First-principles data

With DFT (LDA), we obtain for C substituting for N (site 2 of 8) in Hf2ZrTi5N8 (R3m) (12.5% C) a density of states within about 0.4 eV of the Fermi level of 0.371 states/eV per atom. With hybrid DFT (HSE06), we obtain for Au substituting for Ta in TaCr2 (Fd-3m) (1 in 8) a substitution energy of 1.18 eV. With PBEsol+D3(BJ), we obtain for the (1 0 0) surface plane of RbO4Br (Pnma) (4.7 Å thick) a computed smallest direct gap of 4.151 eV. With DFT (r2SCAN), we obtain for a neutral missing S atom (v_S) (site 6 of 8) in a sheet of SnTiNb2S8 (36-atom cell, chemical potentials of the pure elements) a formation energy of 0.89 eV.